## Al2PAs in P-4m2
GFN1-xTB (tight binding) results
ΔE vs. I-42d order: 2.662 meV/atom

## CuInS2 in P1, No. 1
WC results
remark: doubtful: it includes the strain energy of another functional's geometry
ΔE vs. I-42d order: 33.37 meV/atom

## CdGeP2 in Cm
r2SCAN meta-GGA results
remark: doubtful: it includes the strain energy of another functional's geometry
ΔE vs. I-42d order: 166.3 meV/atom

## In2SnSe in Pmm2, No. 25
r2SCAN meta-GGA results
ΔE vs. I-42d order: 32.26 meV/atom

## BeSiSb2 in Amm2, No. 38
PBEsol+D3 results
remark: doubtful: it includes the strain energy of another functional's geometry
ΔE vs. I-42d order: 56.06 meV/atom

## ordered AlP0.5Sb0.5 in Fdd2, No. 43, I-4-type ordering
HSE06 hybrid DFT results
ΔE vs. I-42d order: 0.000 meV/atom

## AgInTe2 in Pmn2_1, No. 31
MACE-MPA-0 (machine-learned potential) results
ΔE vs. I-42d order: 58.77 meV/atom

## ordered Cd0.5Zn0.5Te in Pmn2_1, No. 31
bond-order (force field) results
ΔE vs. I-42d order: 6.255 meV/atom